Calculated properties

[PBEsol] monoclinic InGaAl2S6 [Cm]: cell length a = 15.69 Å, lattice parameter b = 3.675 Å, unit-cell parameter c = 7.069 Å, ρ_calc = 3.603 g cm⁻³, average distance from each atom to its closest neighbor = 2.311 Å, β angle of the conventional unit cell = 102.9 °